With DFT-LDA, we obtain for SnGeSi$_4$ [No. 156] (under uniaxial strain of -0.8% in the [0001] direction) a calculated bandgap energy of 0.0 eV. Calculations on Mg$_2$Cd$_2$SSe$_3$ [No. 156] (biaxially strained by +1% in the (11$\bar{2}$0) plane) with hybrid DFT (HSE06) yield a calculated bandgap energy of 2.2 eV. With DFT (r2SCAN), we obtain for LaBiAl$_2$O$_6$ [No. 44] (remark: doubtful: the cells may differ in a second way, such as a distortion that only some of them made, so their differences needn't come from the stated change) a calculated bandgap energy of 3.9 eV. Calculations on TaPt$_2$SSe$_5$ [No. 156] (under biaxial strain of +1.6% in the (0001) plane, other dimensions fixed) with HSE12+SOC yield a calculated bandgap energy of 0.0 eV. Calculations on RbIF2 [P63/mmc] with hybrid DFT (HSE06) yield a calculated bandgap energy of 3.4 eV. Calculations on Ca$_2$N$_2$Se [No. 15] with DFT (r2SCAN) yield a calculated bandgap energy of 0.0 eV. With r²SCANh, we obtain for K$_2$GeBr$_4$ [No. 12] a calculated bandgap energy of 3.2 eV. Calculations on CaMg$_2$NP [No. 123] with MN15 yield a calculated bandgap energy of 2.6 eV. With hybrid DFT (HSE06), we obtain for TiCuAl [No. 74] a calculated bandgap energy of 0.0 eV. With hybrid DFT (HSE06), we obtain for CuAgZnSiSTe$_3$ [No. 1] (under biaxial strain of +1.6% in the (001) plane, other dimensions fixed) a calculated bandgap energy of 1.1 eV. With hybrid DFT (HSE06), we obtain for Pt$_6$Cd$_3$Ag [No. 6] a calculated bandgap energy of 0.0 eV. Calculations on TlLaSTe [No. 160] (using the KLaSTe cell parameters) with DFT (PBEsol) yield a calculated bandgap energy of 1.4 eV. With WC, we obtain for BaZnAsH [No. 156] a calculated bandgap energy of 1.0 eV. Calculations on H$_2$P$_2$ZrO$_6$ [No. 164] with r²SCANh yield a calculated bandgap energy of 5.9 eV. Calculations on K$_2$TeBr$_3$Cl$_3$ [No. 8] with hybrid DFT (HSE06) yield a calculated bandgap energy of 3.2 eV. With r²SCAN+D3(BJ)+SOC, we obtain for Ba$_2$Sr$_2$In$_3$GaAl$_4$ [No. 107] a calculated bandgap energy of 0.0 eV. Calculations on PtPd$_2$NiGe$_2$ [No. 115] with DFT (r2SCAN) yield a calculated bandgap energy of 0.0 eV. With hybrid DFT (HSE06), we obtain for CsGaS$_2$ [No. 5] a calculated bandgap energy of 4.1 eV. With evGW@r²SCAN, we obtain for CsKZn2P2 [P-3m1] a calculated bandgap energy of 1.7 eV. Calculations on YSc$_3$In$_2$N$_6$ [No. 156] (under biaxial strain of +4.5% in the (10$\bar{1}$0) plane, other dimensions fixed) with DFT-LDA yield a calculated bandgap energy of 0.3 eV. With OFR2, we obtain for L12 MnPt$_3$ [No. 221] (biaxially strained by -1% in the (111) plane) a calculated bandgap energy of 0.0 eV. Calculations on D022 TaNi3 [I4/mmm] with r²SCAN+rVV10 yield a calculated bandgap energy of 0.0 eV. Calculations on RbK2H2F [I4/mmm] (-0.75% biaxial strain in the (001) plane) with optB88-vdW yield a calculated bandgap energy of 3.8 eV. With GW (G₀W₀@PBE), we obtain for half-Heusler ZrPdGe [F-43m] a calculated bandgap energy of 0.9 eV. Calculations on InAl$_2$P$_3$ [No. 119] (+3% uniaxial deformation along [001], cell otherwise fixed) with GLLB-SC yield a calculated bandgap energy of 2.7 eV. With DFT (r2SCAN), we obtain for Ca2Zn4B4ON [Cmmm] (on the lattice of Ca2Co4B4ON) a calculated bandgap energy of 0.0 eV. With TASK, we obtain for tetragonal SrC$_2$ (biaxially strained by +1% in the (100) plane) a calculated bandgap energy of 2.6 eV. With DD-r²SCANH, we obtain for CaMgTl$_2$BrCl$_5$ [No. 1] (at 1 GPa) a calculated bandgap energy of 5.7 eV. Calculations on GaAs with WC yield a calculated bandgap energy of 0.5 eV. Experimentally, GaAs (F-43m) has a band gap of 1.42 eV (zincblende, 298 K). Calculations on YIn$_3$O$_6$ [No. 146] with DFT-LDA yield a calculated bandgap energy of 1.9 eV. Calculations on monoclinic In2AlBi3 [Cm, no. 8] (on the lattice of In2AlSb3) with DFT-LDA yield a calculated bandgap energy of 0.0 eV. With DD-r²SCANH, we obtain for hexagonal Ga$_2$S$_3$ (biaxially strained by -1% in the (0001) plane) a calculated bandgap energy of 3.5 eV. Experimentally, unstrained Ga2S3 (Cc) has a band gap of 3.4 eV.